DFT results

* clean Ru(0001) surface, (1-ethyl-1,4-cyclohexadiene)(ethylbenzene)ruthenium adsorbed on a full inhibitor layer of butylphosphonic acid (bound by BuPO3H2 → PC4H10O3* + ½ H2; 5.7 per nm²), less one molecule per cell,, lateral cell area 1.57 nm², under 10 Pa of gas: transition-state theory on rev-vdW-DF2//r²SCAN+rVV10 (remark: not checked against measurements; the reference layer relaxed to a lower form; with estimated vibrations) log10 of the equilibrium fractional coverage by the intact molecule, ignoring reactions (250 °C) -9.7
* amorphous SiO2 with 4.1 OH/nm², diethyl sulfide adsorbed, lateral cell area 1.45 nm², under 10 Pa of gas: transition-state theory on ωB97M-V//r²SCAN+rVV10 (remark: not checked against measurements; one patch of a glass that a learned potential made; the slab has a lower form) log10 of the equilibrium fractional coverage by the intact molecule, ignoring reactions (250 °C) -3.5
* amorphous Al2O3 with 7.2 OH/nm², MoO2Cl2 adsorbed on a full inhibitor layer of hexafluoroacetylacetone (enol) (bound by Hhfac + OH* → C5HO2F6* + H2O; 2.7 per nm²), less one molecule per cell,, lateral cell area 1.11 nm², under 10 Pa of gas: transition-state theory on optB88-vdW//r²SCAN+rVV10 (remark: not checked against measurements; one patch of a glass that a learned potential made; the slab has a lower form; with estimated vibrations) log10 of the equilibrium fractional coverage by the intact molecule, ignoring reactions (400 °C) -9.8
* amorphous Si3N4 with 4.3 NH2 and 4.3 NH per nm², carrying the product of Mo(cht)(CO)3 → Mo(cht)(CO)2* + CO, H2 adsorbed, 1.16 nm² cell, gas at 10 Pa: transition-state theory on HSE06-D3(BJ)//r²SCAN+rVV10 (remark: not checked against measurements; one patch of a glass that a learned potential made; the slab has a lower form) log10 of the equilibrium fractional coverage by the intact molecule, ignoring reactions (250 °C) -7.9
* Cu2O(100) with bridging OH at an areal density of 5.6/nm², standing in for copper's native oxide, tricarbonyl(trimethylenemethane)ruthenium adsorbed on a full inhibitor layer of (dimethylamino)trimethylsilane (bound by SiMe3(NMe2) + H* → SiC3H9* + C2H7N; 2.8 per nm²), less one molecule per cell,, lateral cell area 1.43 nm², under 10 Pa of gas: transition-state theory on rev-vdW-DF2//r²SCAN+rVV10 (remark: not checked against measurements; with estimated vibrations) log10 of the equilibrium fractional coverage by the intact molecule, ignoring reactions (250 °C) -8.9
* clean Co(0001) surface, acetylacetone (enol) adsorbed, lateral cell area 0.84 nm², under 10 Pa of gas: transition-state theory on r²SCAN+rVV10 log10 of the equilibrium fractional coverage by the intact molecule, ignoring reactions (250 °C) -2.0
* bare W(110), MoCl5 adsorbed on a full inhibitor layer of 1,2,4-triazole (bound by triazole → C2H3N3*; 2.7 per nm²), 1.48 nm² cell, gas at 10 Pa: transition-state theory on optB88-vdW//r²SCAN+rVV10 (remark: not checked against measurements; the inhibitors move aside, over an unknown barrier; with estimated vibrations) log10 of the equilibrium fractional coverage by the intact molecule, ignoring reactions (400 °C) 0.0
* clean Mo(110) surface, tricarbonyl(trimethylenemethane)ruthenium adsorbed on a full inhibitor layer of (dimethylamino)trimethylsilane (bound by SiMe3(NMe2) → SiC5H14N* + ½ H2; 2.0 per nm²), lateral cell area 1.54 nm², under 10 Pa of gas: transition-state theory on r²SCAN+rVV10 (remark: not checked against measurements; it binds more strongly between the inhibitors; its electronic state is in doubt; with estimated vibrations) log10 of the equilibrium fractional coverage by the intact molecule, ignoring reactions (250 °C) -11.2
* clean C54-TiSi2(001), Mo(CO)6 adsorbed, lateral cell area 1.57 nm², under 10 Pa of gas: transition-state theory on r²SCAN+rVV10 (remark: not checked against measurements; includes a rearrangement of the surface; the adsorbed molecule has a nearly broken bond; the slab has a lower form) log10 of the equilibrium fractional coverage by the intact molecule, ignoring reactions (250 °C) 0.0
* AlN(0001) with three NH2 and one NH3 per four surface Al atoms, pyridine adsorbed, lateral cell area 1.00 nm², under 10 Pa of gas: transition-state theory on ωB97M-V//r²SCAN+rVV10 (remark: not checked against measurements; the polar slab has an unscreened field) log10 of the equilibrium fractional coverage by the intact molecule, ignoring reactions (250 °C) -6.7
* amorphous HfO2 with 6.7 OH per nm², bis(cyclopentadienyl)dimethylhafnium adsorbed on a full inhibitor layer of (dimethylamino)trimethylsilane (bound by SiMe3(NMe2) + H* → SiC3H9* + C2H7N; 2.5 per nm²), 1.19 nm² cell, gas at 10 Pa: transition-state theory on rev-vdW-DF2//r²SCAN+rVV10 (remark: not checked against measurements; one patch of a glass that a learned potential made; with estimated vibrations) log10 of the equilibrium fractional coverage by the intact molecule, ignoring reactions (250 °C) -8.5
* clean TiN(100), MoO2Cl2 adsorbed on a full inhibitor layer of HCOOH (bound by HCOOH → CHO2* + ½ H2; 5.6 per nm²), less one molecule per cell,, lateral cell area 1.78 nm², under 10 Pa of gas: transition-state theory on r²SCAN+rVV10 (remark: not checked against measurements; with estimated vibrations) log10 of the equilibrium fractional coverage by the intact molecule, ignoring reactions (400 °C) 0.0